crystal & space group & theory & result \\
\hline
Fr3Cu2Br7 & I4/mmm & r2SCAN+rVV10 & ε2^inter(0.5 eV) 9.2; ε2^inter(0.75 eV) 7.0; ε2^inter(1 eV) 6.8; ε2^inter(1.25 eV) 2.8; ε2^inter(1.5 eV) 1.8; ε2^inter(2 eV) 0.80 \\
Cu4Au5Zn & P4/mmm & r2SCAN meta-GGA & ε2^inter(3 eV) 7.3; ε2^inter(5 eV) 4.7 \\
Mg6HgCd2 & P-62m & r2SCAN meta-GGA & ε2^inter(0.5 eV) 126; ε2^inter(0.75 eV) 66; ε2^inter(1 eV) 64; ε2^inter(1.25 eV) 67; ε2^inter(1.5 eV) 54; ε2^inter(2 eV) 20 \\
Sc4Cd3Al & P4/mmm & r2SCAN meta-GGA & ε2^inter(3 eV) 9.9; ε2^inter(5 eV) 7.4 \\
TaNb3Ga2 & Cmmm & r2SCAN meta-GGA & ε2^inter(0.5 eV) 81; ε2^inter(0.75 eV) 59; ε2^inter(1 eV) 38; ε2^inter(1.25 eV) 31; ε2^inter(1.5 eV) 31; ε2^inter(2 eV) 28 \\
TiRhZn2 & P2_1/m & r2SCAN meta-GGA & ε2^inter(0.5 eV) 53; ε2^inter(0.75 eV) 59; ε2^inter(1 eV) 40; ε2^inter(1.25 eV) 32; ε2^inter(1.5 eV) 26; ε2^inter(2 eV) 18 \\
Zr6CoZn & I4/mmm & r2SCAN meta-GGA & ε2^inter(0.5 eV) 71; ε2^inter(0.75 eV) 57; ε2^inter(1 eV) 45; ε2^inter(1.25 eV) 35; ε2^inter(1.5 eV) 28; ε2^inter(2 eV) 22 \\
Ba2CuZn2 & C2/m & r2SCAN meta-GGA & ε2^inter(0.5 eV) 79; ε2^inter(0.75 eV) 53; ε2^inter(1 eV) 39; ε2^inter(1.25 eV) 27; ε2^inter(1.5 eV) 19; ε2^inter(2 eV) 8.9 \\
Sr2Ag4In5 & Immm & r2SCAN meta-GGA & ε2^inter(3 eV) 8.2; ε2^inter(5 eV) 3.5 \\
nickel(III) sulfide & R-3c & r2SCAN meta-GGA & ε2^inter(0.5 eV) 87; ε2^inter(0.75 eV) 66; ε2^inter(1 eV) 41; ε2^inter(1.25 eV) 26; ε2^inter(1.5 eV) 21; ε2^inter(2 eV) 19 \\
BaMg6Al2 & P4/mmm & r2SCAN meta-GGA & ε2^inter(0.5 eV) 46; ε2^inter(0.75 eV) 37; ε2^inter(1 eV) 31; ε2^inter(1.25 eV) 54; ε2^inter(1.5 eV) 36; ε2^inter(2 eV) 21 \\
YPdPtAl & P-3m1 & r2SCAN meta-GGA & ε2^inter(3 eV) 9.9; ε2^inter(5 eV) 5.8 \\
TiSbS4 & C2/m & r2SCAN+rVV10 & ε2^inter(0.5 eV) 0.02; ε2^inter(0.75 eV) 0.19; ε2^inter(1 eV) 2.4; ε2^inter(1.25 eV) 11; ε2^inter(1.5 eV) 10; ε2^inter(2 eV) 5.2 \\
Sc5Pt6Sn & Immm & r2SCAN meta-GGA & ε2^inter(0.5 eV) 90; ε2^inter(0.75 eV) 67; ε2^inter(1 eV) 45; ε2^inter(1.25 eV) 25; ε2^inter(1.5 eV) 15; ε2^inter(2 eV) 9.5 \\
NiSi4P4 & P1 & r2SCAN meta-GGA & ε2^inter(3 eV) 17; ε2^inter(5 eV) 17 \\
CuPd2O4 & Fd-3m & r2SCAN+U & ε2^inter(3 eV) 5.1; ε2^inter(5 eV) 8.0 \\